Simulation summary

Calculations on a W substitutional on Hf next to a Lu substitutional on Hf in m-hafnium oxide (most favourable atomic arrangement for each defect charge) with HSE (remark: the supercell may bias an open shell's anisotropy; not checked against measurements) yield a ΔE^f (q = -1, EF = Ev, hydrostatic, ΔV/V0 = -1.5%) of 61 meV, a ΔE^f (q = -1, EF = Ev, hydrostatic, ΔV/V0 = +1.5%) of -42 meV, a formation enthalpy change of the defect in charge state -1 with -2% equibiaxial strain in the (001) plane, Fermi energy at the valence-band edge of 174 meV, a formation enthalpy change of the defect in charge state -1 with +2% equibiaxial strain in the (001) plane, Fermi energy at the valence-band edge of -147 meV, a ΔE^f (q = -1, EF = Ev, σ ∥ [100], ε = -1%) of 60 meV and a ΔE^f (q = -1, EF = Ev, σ ∥ [100], ε = +1%) of -59 meV. Calculations on cleavage of TiF4* into TiF3* + F* on an Al3Ti(110) slab terminated by Al and pre-covered by 7.1 CH3 per nm² (A = 1.4 nm²) with harmonic transition-state theory on r²SCAN+rVV10//rev-vdW-DF2 (remark: the same calculation in rev-vdW-DF2 missed its lab check on clean surfaces' barriers; the surface itself rearranges; the layer rearranges into a lower form than its reference; an adsorbed state may be short-lived; the layer has a lower arrangement that the search missed; counts from the reactant's rearranged layer; the top may be too high, as its layer is in a higher form than the reactant's; the search may have missed a lower arrangement of the layer; the layer is metastable; may be too fast, as any rise to the separated fragments isn't counted) yield a lg(k_fwd/s⁻¹) at 200 °C of 1.8, a lg(k_fwd/s⁻¹) at 300 °C of 3.7 and a lg(k_fwd/s⁻¹) at 400 °C of 5.0. With transition-state theory on HSE06-D3(BJ)//r²SCAN+rVV10, we obtain for the etch step (*Si)GeCl3 + Cl(g) → *Si• + GeCl4(g) (Cl• breaking the last Ge-Si back bond, from the Ge side; once the site has reacted with 2 Cl2) on Si0.5Ge0.5(100)-(2×1), with one Cl on each dimer atom (Ge site with initial d(Ge–Cl) = 2.17, 2.17, 2.17 Å and d(Ge–Si) = 2.52 Å, 1.22 nm² supercell) (remark: this method missed its lab check on barriers; includes the strain of a crowded layer; one random arrangement of the alloy; semilocal DFT tends to lower or remove radicals' barriers) a log10 of the rate coefficient in s⁻¹ for crossing the activation barrier from the adsorbed state, 25 °C of 4.5, a log10 of the rate coefficient in s⁻¹ for crossing the activation barrier from the adsorbed state, 250 °C of 7.8 and a log10 of the rate coefficient in s⁻¹ for crossing the activation barrier from the adsorbed state, 600 °C of 9.6. With B3LYP-D4/C-PCM, we obtain for the second transition state in the aqueous cleavage of the Si-Si bond of SiH2(SiH3)-SiH3 (a cluster model of silicon) by HF2⁻ (no further explicit waters, etchant at 1 mol/L, associative path; at this point: Si-Si breaks) a Si(central)–Si(leaving) bond length of 2.693 Å and a magnitude of the imaginary wavenumber of 254 1/cm. Calculations on Ge on In's site in ZnInGaO4 in R3m (ordered model, charge +1, no free-carrier scattering, 1e20 defects/cm³) with r²SCAN + T-matrix and Boltzmann transport (remark: this method missed its lab check on dopants that give free carriers; the defect's scattering is probably a little low; the real, disordered material conducts heat much less well) yield a phonon thermal conductivity parallel to the c-axis at room temperature of 16.3 W/m-K. Calculations on ruthenium monosilicide in Pm-3m (one-dimensional strain normal to (100), laterally clamped) with r²SCAN (remark: run without spin, though a magnetic state lies lower at the highest stress; past the first instability in r2SCAN) yield a dilatation at 30% applied strain in tension of 30.0 %, a dilatation at 33% applied strain in tension of 33.0 %, a dilatation at 36% applied strain in tension of 36.0 %, a dilatation at 39% applied strain in tension of 39.0 %, a dilatation at 42% applied strain in tension of 42.0 % and a dilatation at 45% applied strain in tension of 45.0 %. Calculations on the fourth intermediate in the aqueous cleavage of the Ge-O bond of Ge(OH)F2-OGe(OH)3 (a cluster model of GeO2) by HF2⁻ (3 further explicit waters, etchant at 1 mol/L, associative path; at this point: adduct) with B3LYP-D4/C-PCM yield a germanium–oxygen separation along the bond to the leaving group of 1.880 Å. Calculations on the band of the symmetric Cu-N stretch of N bonded to two C and two Cu (mixed with the motion of the slab's own bonds; one mode per cell) at the reacting site after the step SiMe3(NMe2) → SiMe3* + NMe2* on bare Cu(110) (1.1 nm² cell) with r²SCAN+rVV10 (remark: such values missed their lab check in r2SCAN+rVV10; the product may have lower forms) yield a vibrational frequency in the harmonic approximation of 305 1/cm and a harmonic wavenumber with deuterium substituted for hydrogen of 280 1/cm. Calculations on the band of the torsion of OH bonded to Si (one mode per cell) at the reacting site after the step Hf-O-H* + ZnEt2 → Hf-O-ZnEt* + C2H6 (earlier: HfCl4 binds at O-H and loses Cl as HCl, then H2O replaces the grafted group's Cl with OH, releasing HCl (three times)) on α-cristobalite SiO2(101) surface with 4.9 single silanol groups per nm² (simulation cell of 1.6 nm²) with GGA-PBEsol (remark: such values missed their lab check in r2SCAN+rVV10; another conformer than in r2SCAN+rVV10; the product may have lower forms) yield a vibrational frequency in the harmonic approximation of 934 1/cm. With r²SCAN on HSE06 geometries, we obtain for a Si-on-C antisite defect next to an Al substitutional on Si in 4H-silicon carbide in P6_3mc (4H polytype, charge 0, spin 1/2, on the quasi-cubic site of C and the quasi-cubic site of Si, about C3v symmetry, nucleus: Si with 4 C at 1.87 to 1.92 Å, 4.73 Å from the atom with the most spin, mean of 3 alike) (remark: the isotropic part lacks core polarization) a ²⁹Si Fermi contact term of -11.8 MHz and a ²⁹Si anisotropic hyperfine parameter b (with A∥ = a + 2b) of -2.59 MHz. With ωB97M-V/C-PCM//B3LYP-D4, we obtain for the Si-N bond-breaking reaction in wet etching of silicon nitride by aqueous H3PO4 plus H3O⁺ (cluster model Si(OH)3-NHSiH3) (3 more waters included explicitly, 1 mol dm⁻³ etchant with its components already associated, proceeds associatively) (remark: this method missed its lab check) a relative Gibbs energy of the pre-reactive complex (25 °C, separated reactants as zero) of 14.0 kJ mol⁻¹, a Gibbs free energy of the first transition state (Si-O bond formation) relative to the separated reactants at 25 °C of 44.1 kJ mol⁻¹, a ΔG(INT) vs. separated reactants (adduct, 25 °C) of 3.9 kJ mol⁻¹, a Gibbs free energy of TS2 (Si–N bond cleavage) relative to the separated reactants at 25 °C of 17.6 kJ mol⁻¹ and a ΔG(separated reactants → product complex) at 25 °C of -51.4 kJ mol⁻¹. With r²SCAN-D4/SMD//B3LYP-D4 with no outer waters, we obtain for the aqueous equilibrium [Co(C2H3N3)(H2O)5]³⁺ + C2H3N3 ⇌ [Co(C2H3N3)2(H2O)4]³⁺ + H2O (ligand, in any protonation state: 1,2,4-triazole) (remark: the same calculation in ωB97M-V/SMD missed its lab check; the method's mean absolute error on like measurements is 10.1 log units) a lg K for complex formation at 25 °C of 8.5. With PBE0-D3(BJ)/SMD//B3LYP-D4, we obtain for the Si–Si bond of the Si cluster SiH2(OH)–SiH3 oxidized by aqueous CH3C(O)OOH in the presence of HF (3 extra explicit H2O, preassociated etchant at 1 mol/L, multistep oxidation) (remark: this method missed its lab check; the change with temperature is unreliable) a common logarithm of the transition-state theory (TST) rate per bond per second with 1 molar pre-associated etchant at 80 °C of 0.7. Calculations on a H substitutional on Te in zinc telluride (charge state +1, H relaxed off-center, resembling an interstitial–vacancy pair) with GGA-PBEsol yield a distance r(H–Zn) to the 2 nearest Zn atoms adjacent to H or to its site before relaxation of 1.78 Å, a longitudinal force constant between H and each of the 2 nearest Zn atoms neighboring it or its starting site of 1.9 eV/Å², a hydrogen–zinc separation for the 3rd to 4th closest Zn atoms in the combined coordination environment of H and its starting site of 3.96 Å and a H–Zn stretching force constant for the 3rd to 4th nearest Zn among the neighbors of H and of its initial site of -0.1 eV/Å². With PW6B95-D3(BJ)//ωB97X-D3(BJ), we obtain for the reactant complex (RC) of the protolysis Nb(OH)3F2(g) + H2O(g) → Nb(OH)4F(g) + HF(g) (S = 0) (remark: not checked against measurements) an enthalpy relative to the separated reactants at 298 K of -47.7 kJ mol⁻¹. Calculations on RhO(CH2CHCH2)* dissociation into RhO* and CH2CHCH2* on Rh(100) with r²SCAN+rVV10//rev-vdW-DF2 (remark: the same calculation in rev-vdW-DF2 missed its lab check) yield an activation energy from the adsorbed reactant of 0.34 eV. Calculations on the bound Cl–vacancy pair, with the vacancy on the W site, in tungsten disilicide in I4/mmm (Cl at a site neighboring 5 Si) with r²SCAN+rVV10 on rescaled r²SCAN geometries (remark: not checked against measurements) yield a vacancy trapping energy of interstitial chlorine neglecting zero-point energy (positive when trapping is favorable) of 6.18 eV and a trapping energy of interstitial chlorine at the vacancy (positive if trapping is favourable, including r2SCAN zero-point energy) of 6.20 eV. With r²SCAN, we obtain for Se-doped Ge (Fd-3m, 3.4×10²⁰ cm⁻³, 0.781 at.% substitutional Se) (neutral dopants in a periodic supercell, lattice constants fixed at the undoped r2SCAN values, -43m site symmetry) (remark: not checked against measurements) a mean NN distance dNN of Se of 2.614 Å, a magnitude of the Se off-centring from the lattice site of 0.00 Å and a mean undoped-host bond length at the substitution site of 2.458 Å. With r²SCAN+rVV10, we obtain for a free-standing (100) slab of polar orthorhombic (Pca21) ZrO2 with 6 cation layers (polarization axis c, 1×2 in-plane supercell, no surface passivation, 2 Zr replaced by In plus 1 O vacancy per 51 Å², substitution one cation layer below the outermost) (remark: not checked against measurements) an E_sol per In (bixbyite In2O3 → monoclinic ZrO2) of 0.703 eV per In and a change in the vacuum level difference across the slab relative to the undoped slab (surface closer to the dopants minus surface farther away) of 0.17 eV. With collision-limit rate theory on PBE0-D3(BJ)//ωB97X-D3(BJ), we obtain for the exchange reaction TiH3Cl(g) + AlH3(g) → TiH4(g) + AlH2Cl(g) (remark: not checked against measurements; no saddle was found, and the real rate may be far lower; the pair may be trapped as a complex) a log10 of an upper limit on the rate constant (cm³ molecule⁻¹ s⁻¹) at 100 °C in the high-pressure limit of -16.9, a log10 of an upper limit on the rate constant (cm³ molecule⁻¹ s⁻¹) at 200 °C in the high-pressure limit of -15.3, a log10 of an upper limit on the rate constant (cm³ molecule⁻¹ s⁻¹) at 300 °C in the high-pressure limit of -14.2 and a log10 of an upper limit on the rate constant (cm³ molecule⁻¹ s⁻¹) at 400 °C in the high-pressure limit of -13.5. With LAK on r²SCAN geometries, we obtain for ZnO (P63mc) with H on 1.39% of the O sites (5.9×10²⁰ cm⁻³) (periodic array of neutral dopants, at the undoped r2SCAN lattice, no spin-orbit coupling) (remark: the same calculation in HSE06 missed its lab check) a band-filling shift of the absorption edge for as many electrons in the rigid bands of the dopant-free host of 0.923 eV, a rigid-band electron optical effective mass of the undoped host at equal carrier density of 0.398 mₑ and an unscreened plasma energy of the undoped host in the rigid-band approximation at the same electron concentration of 1.43 eV. Calculations on Co substituting for Al at the Σ3 (112)[1-10] symmetric tilt grain boundary in L12 Al3Sc (substituting for Al 0.3 Å from the boundary plane, one solute atom per 1.64 nm²) with r²SCAN (remark: not checked against measurements) yield a segregation energy relative to a substitutional site in bulk Al3Sc (negative = favorable segregation) of 0.00 eV. Calculations on wurtzite AlN with Ca on 16.7% of the cation sites and Ti on 16.7% of the cation sites ((0001) film at +1% biaxial strain, one quasi-random Al32Ca8Ti8N48 cell, uniform polarization reversal through the layered hexagonal structure) with GGA-PBEsol (remark: not checked against measurements) yield an energy barrier to polarisation reversal, ΔEb of 228.5 meV per formula unit, an energy of the switched state relative to the initial state, with the dopant sites unchanged of -5.0 meV per formula unit and a spontaneous polarization Ps (half the switched charge along c) of 112.2 μC/cm2. With HSE, we obtain for a Ga monovacancy next to a S substitutional on N in gallium nitride (charge +1, spin 3/2, about C3v symmetry, nucleus: N with 4 Ga at 1.94 to 1.96 Å, 2.98 Å from the atom with the most spin, mean of 6 alike) (remark: the ground state is unsure) an isotropic part of the nitrogen-14 hyperfine tensor of 1.36 MHz, a ¹⁴N anisotropic hyperfine constant b (A∥ = a + 2b) of 0.70 MHz, a CQ(¹⁴N) of -0.07 MHz, an atomic spin population (Voronoi partitioning) of 0.035 electrons, an integrated s spin density inside the atomic PAW sphere of 0.002 electrons and an integrated p spin density inside the atomic PAW sphere of 0.026 electrons. Calculations on GeH(OH)2-GeH3 as a germanium cluster model, Ge-Ge bond oxidized by H2O2(aq) with HCl(aq) (3 extra explicit H2O, preassociated etchant at 1 mol/L, multistep oxidation) with ωB97M-V/SMD//B3LYP-D4 (remark: this method missed its lab check; probably too high, as this functional overestimates saddles with a long O-O bond) yield a ΔE_TS2 vs. isolated reactants, Ge-O formation + Ge-Ge scission + O-O scission + H transfer of 86.5 kJ mol⁻¹. With DFT-LDA, we obtain for La-doped tetragonal HfO2 (P42/nmc, 6.25% cation substitution, 1.56% of O sites vacant for charge compensation) with dopants sequentially filling adjacent cation planes perpendicular to the b axis of the polar phase (Hf30La2O63 cell at its equilibrium lattice parameters) (remark: the same calculation in r2SCAN+rVV10 missed its lab check; the tetragonal cell is distorted, and is tetragonal only on average) an average low-frequency dielectric constant at constant strain of 28.8, a smallest principal component of the clamped static dielectric tensor of 25.6, an intermediate principal value of the clamped static dielectric tensor of 28.9 and a maximum principal static dielectric constant, strain-clamped of 32.0. Calculations on a N self-interstitial in aluminum nitride (charge state 0, Cs symmetry) with RPBE at r²SCAN's lattice yield a d(N–N) at the defect of 1.384 Å. With r²SCAN, we obtain for a Co substitutional on Nb in niobium trialuminide in I4/mmm (remark: not checked against measurements) a Co impurity formation energy, referenced to bulk Co and bulk Nb of 1.97 eV. Calculations on an Al monovacancy in theta-alumina in C2/m (Al site in a shell of 4 O, mean radius 1.77 Å, charge states +2 and +1 with net moments of 3 μB and 2 μB respectively) with HSE (remark: the same atoms are lower as another defect; the spin is unsure; from an extrapolated curve; such values missed their lab check) yield a Franck–Condon energy EFC in final charge state +2, from the ground-state geometry of initial charge state +1 of 1.32 eV and an electron–phonon coupling strength (Huang–Rhys factor) in charge state +2, from the geometry of charge state +1 of 23. Calculations on a Si atom (in C3H9Si; bonded to 3 C, and to O of the surface) of reacted SiMe3Cl (split into C3H9Si (on O) and Cl (on Y)) on fluorinated bixbyite Y2O3(111) surface (3.1 bridging F/nm²) (surface concentration Γ = 0.52 nm⁻²) with HSE06 ΔSCF on r²SCAN+rVV10 geometries (remark: its lab check passed, but had no case like this; other products may be lower) yield a BE(Si 2p3/2) relative to E_vac of the surface prior to adsorption (single-line experimental calibration) of 105.91 eV. Calculations on an O atom (of a hydroxyl; neighbours Ga at 1.96 Å (which has 5 O), Zn at 2.00 Å (4 O); H at 0.976 Å; 0.98 Å from the defect) at interstitial H (charge +1; as a hydroxyl; nearest metals Ga at 2.4 Å, Zn at 2.6 Å, Zn at 2.6 Å, Ga at 2.8 Å and Zn at 3.1 Å) in amorphous oxide with a metal composition of In:Ga:Zn = 1:3:6 with r²SCAN with a full core hole (remark: such values missed their lab check; a learned potential made the glass) yield an O K-edge onset energy relative to that of the same atom in the defect-free cell of 1.94 eV and an O K-edge absorption centroid shift relative to the same atom without the defect of 1.06 eV. Calculations on a Ga atom (bonded to 4 O; 3.47 Å from the defect) at an O vacancy holding one H (charge +1; as H on metal; the missing O was bonded to 3 Ga; nearest metals Ga at 1.8 Å, Ga at 2.0 Å, Ga at 2.5 Å, Ga at 3.4 Å and In at 3.6 Å) in amorphous oxide with a metal composition of In:Ga:Zn = 1:4:1 with LAK on r²SCAN geometries (remark: such values missed their lab check; a learned potential made the glass) yield a ⁷¹Ga quadrupole coupling constant (C_Q) of -22.4 MHz.